Calculated properties

- am-InGaZnO4, O atom (of a hydroxyl; neighbours Ga at 2.02 Å (which has 5 O), Zn at 2.02 Å (5 O), Ga at 2.08 Å (5 O); H at 0.970 Å; 0.97 Å from the defect) at interstitial H (charge +1; as a hydroxyl; nearest metals Ga at 2.4 Å, Ga at 2.7 Å, Zn at 2.7 Å, Ga at 2.8 Å and Ga at 3.2 Å): r2SCAN with a full core hole (remark: such values missed their lab check; a learned potential made the glass; includes a lasting rearrangement of the glass) shift of the onset of the O K-edge absorption (relative to the same atom without the defect) 1.57 eV, shift of the centroid of the O K-edge absorption (relative to the same atom without the defect) 0.87 eV